Formula	Space group	Case	Method	Remark	Result
hexagonal Mg3Y3RhPd2(10-10)	P-62m	6.3 Å thick	r2SCAN	doubtful	density of states within about 0.2 eV of the Fermi energy 0.667 states/eV per atom
orthorhombic MnNi5(100)	Cmmm	5.2 Å thick	vdW-DF-cx	-	density of states within about 0.2 eV of the Fermi energy 1.723 states/eV per atom; DOS spin polarization near EF -44.82 %; maximum atom-resolved spin moment 3.829 Bohr magnetons
monoclinic Na2IrO4(001)	C2/m	15.7 Å thick	PBEsol	-	density of states within about 0.2 eV of the Fermi energy 0.672 states/eV per atom; DOS spin polarization near EF 46.30 %; maximum atom-resolved spin moment 0.469 Bohr magnetons
monoclinic Li8Pb3(110)	C2/m	12.1 Å thick	HSE06	-	density of states within about 0.2 eV of the Fermi energy 0.223 states/eV per atom
tetragonal RuPdGa2(110)	P4/mmm	10.8 Å thick	PBEsol	doubtful	density of states within about 0.2 eV of the Fermi energy 0.466 states/eV per atom
rhombohedral RuRh2Pd	R-3m	-	r2SCAN+SOC	-	density of states within about 0.2 eV of the Fermi energy 0.984 states/eV per atom; mean magnitude of the group velocity on the Fermi surface 5.121 10⁵ m/s
rhombohedral Co4Pd(10-11)	R-3m	6.6 Å thick	r2SCAN	-	density of states within about 0.2 eV of the Fermi energy 0.888 states/eV per atom; DOS spin polarization near EF -70.16 %; maximum atom-resolved spin moment 2.167 Bohr magnetons
tetragonal ordered SnAs0.8P0.2(110)	I4/mmm	11.3 Å thick	LDA	-	density of states within about 0.2 eV of the Fermi energy 0.415 states/eV per atom
rhombohedral Ir3Cu2(10-11)	R-3m	6.9 Å thick	HSE06	-	density of states within about 0.2 eV of the Fermi energy 0.525 states/eV per atom
tetragonal VPt3Zn2(101)	P4/mmm	10.7 Å thick	r2SCAN	-	density of states within about 0.2 eV of the Fermi energy 0.520 states/eV per atom
monoclinic Ca2Bi3(100)	C2/m	12.0 Å thick	r2SCAN	-	density of states within about 0.2 eV of the Fermi energy 0.500 states/eV per atom
MgSc2Au2	P4/mbm	-	BLYP	-	density of states within about 0.2 eV of the Fermi energy 0.847 states/eV per atom
orthorhombic Ca2Ir2Ni(100)	Immm	6.5 Å thick	LDA	doubtful	density of states within about 0.2 eV of the Fermi energy 1.021 states/eV per atom
tetragonal Ba2As(100)	I4/mmm	7.4 Å thick	HSEsol	-	density of states within about 0.2 eV of the Fermi energy 0.492 states/eV per atom
orthorhombic V5Ni(010)	Cmmm	6.0 Å thick	PBEsol	-	density of states within about 0.2 eV of the Fermi energy 1.913 states/eV per atom
monoclinic TaNi4Ga(100)	C2/m	4.2 Å thick	vdW-DF3-opt1	-	density of states within about 0.2 eV of the Fermi energy 0.639 states/eV per atom
orthorhombic La3AlO(100)	Cmcm	7.6 Å thick	MS-PBEl	-	density of states within about 0.2 eV of the Fermi energy 1.072 states/eV per atom
HfMn2P2	-	(100) film, about 8 Å thick (on the ordered crystal's own axes), with Re for the outermost Mn	PBEsol	-	density of states within about 0.2 eV of the Fermi energy 0.709 states/eV per atom
hexagonal CaNbB4(11-20)	P6/mmm	9.3 Å thick	HSE12s	-	density of states within about 0.2 eV of the Fermi energy 0.286 states/eV per atom
cubic Mn2RuSn	F-43m	-	r2SCAN	-	density of states within about 0.2 eV of the Fermi energy 0.647 states/eV per atom; mean magnitude of the group velocity on the Fermi surface 3.065 10⁵ m/s; DOS spin polarization near EF -30.51 %; maximum atom-resolved spin moment 3.707 Bohr magnetons
rhombohedral La2Pd6Al(0001)	R-3m	17.4 Å thick	r2SCAN	-	density of states within about 0.2 eV of the Fermi energy 0.315 states/eV per atom
tetragonal LaCoGeN(100)	P4/nmm	9.6 Å thick	rev-vdW-DF2	-	density of states within about 0.2 eV of the Fermi energy 0.551 states/eV per atom
rhombohedral Co3Zn(11-20)	R-3m	5.0 Å thick	HISS	doubtful: the run may have ended in a false, metastable or unconverged electronic or spin state	density of states within about 0.2 eV of the Fermi energy 0.205 states/eV per atom; DOS spin polarization near EF 30.56 %; maximum atom-resolved spin moment 2.312 Bohr magnetons
CuZn2Al	-	(100) film, about 9 Å thick (on the ordered crystal's own axes), with In for the outermost Al	PBEsol	-	density of states within about 0.2 eV of the Fermi energy 0.266 states/eV per atom